{"compound": "AlIn3As4", "space_group": "P-43m", "system": "applied [110]–[001] shear of +4.5%", "method": "DFT (PBE)", "nearest-neighbor distance averaged over all atoms [Å]": 2.558, "shortest Al nearest-neighbour distance [Å]": 2.489, "largest Al–ligand distance in the first coordination shell [Å]": 2.535}